compound	system	functional	remark	initial-state Ga 1s binding-energy shift (relative to its element's mean in the defect-free film) [eV]	initial-state Ga 1s binding-energy shift (relative to the same atom without the defect) [eV]
low-density a-InGaZnO4 (ρ = 5.53 g/cm³)	Ga atom (bonded to 4 O; 3.50 Å from the defect) at an O vacancy holding one H (charge -1; as H on metal; the missing O was bonded to 1 Ga and 2 Zn; nearest metals Zn at 1.8 Å, Zn at 2.5 Å, Ga at 2.7 Å, Zn at 3.4 Å and Ga at 3.8 Å)	r²SCAN	not checked against measurements; a learned potential made the glass; metals trap two of the electrons, and in HSE06 such forms are almost never as stable as charge +1; without the cell's charged background, about 0.2 eV higher per unit of positive charge; with the core hole its sign may differ	0.01	0.07